Simulation summary

[DD-RSH-CAM] 1T-HfS2, Au substitutional on Hf (AuHf) (remark: this charge state isn't settled): shortest Au–S bond length, q = +1 = 2.44 angstrom, Δr(Au) from the lattice site, q = +1 = 0.02 angstrom, shortest Au–S bond length, q = 0 = 2.42 angstrom, Δr(Au) from the lattice site, q = 0 = 0.00 angstrom, shortest Au–S bond length, q = -1 = 2.40 angstrom, Δr(Au) from the lattice site, q = -1 = 0.00 angstrom
[DFT (PBEsol)] interstitial C in a stack of amorphous HfO2 sandwiched between TiN(001) electrodes, outer atomic plane of the electrode at interface 1, 8.6·10¹³ per square centimeter (remark: one site in one model): net Bader charge of the C atom = -0.68 e
[rev-vdW-DF2] transition state for N diffusion into Al-terminated NiAl(100), 10.6 at./nm² of adsorbed N (7 per simulation cell), path linking the weakest-bound atom's most stable surface and subsurface (to 2.15 Å depth) sites, others as surface spectators: largest shift in a host atom's position caused by all nitrogen atoms in the cell = 1.02 angstrom, lattice distortion energy of the host per cell, induced by all N atoms together = 1.99 eV
[DFT (PBEsol)] hydroxylated α-Al2O3(0001) surface with 15.3 bridging OH groups per nm², band of the Al-O stretch of OH bonded to two Al (mixed with the Al-O stretch of OH bonded to two Al and Ru; one mode per cell) at the reacting site after the step O-H* + Ru(EtCp)2 → O-Ru(EtCp)* + EtCpH, 1.4 nm² surface cell (remark: such values missed their lab check in r2SCAN+rVV10; the product may have lower forms; less sure, as it couples to atoms that were held): vibrational frequency in the harmonic approximation = 609 cm^-1
[HSE06 on r2SCAN geometries] Si in Fd-3m, Pt interstitial at the Lomer dislocation, Burgers vector 1/2⟨110⟩, line along ⟨110⟩, glide plane (001), core structure: 5/7 ring, one defect per 15.4 Å of line (remark: the same calculation in r2SCAN missed its lab check; the crystal between the cell's cores is strongly sheared): binding energy to the dislocation in charge state 0 (positive = attractive) = 1.47 eV
[ωB97M-V/C-PCM//B3LYP-D4] aqueous oxidation of the Si-As bond of SiH2(OH)-AsH2 (a cluster model of arsenic-doped silicon) by H2O2 with HF, 3 more explicit waters, c(etchant) = 1 mol/L, etchant preassembled, oxidation in multiple steps (remark: this method missed its lab check): Gibbs energy of activation at 25 °C taken as the largest increase from the reactants or any preceding minimum = 84.1 kJ mol⁻¹, common logarithm of the transition-state theory (TST) rate per bond per second with 1 molar pre-associated etchant at 25 °C = -1.9
[PBEsol on HSE06 geometries] hexagonal GaN, B–Be complex (BGa–BeGa), charge 0, spin 1/2, about Cs symmetry, nucleus: Ga with 4 N at 1.94 to 1.98 Å, 4.02 Å from the atom with the most spin, mean of 2 alike: ⁶⁹Ga quadrupole coupling constant = -8.69 MHz, net unpaired spin inside the atomic Voronoi polyhedron = 0.006 electrons
[r2SCAN+rVV10] AlN(10-10) passivated with one NH2 group on every outermost Al and one H atom on every outermost N, band of the antisymmetric N-H stretch of weakly hydrogen-bonded NH2 bonded to Hf (one mode per cell) at the reacting site before the step N-H* + N-Hf(NH2)3* → (N)2Hf(NH2)2* + NH3 (earlier: HfCl4 binds at N-H and loses Cl as HCl, then NH3 replaces the grafted group's Cl with NH2, releasing HCl (three times)), 0.9 nm² surface cell: average length of the bonds undergoing the stretching vibration = 1.015 angstrom, Cartesian interatomic force constant along the bond = 40.7 eV/Å², H···N hydrogen bond distance = 2.43 angstrom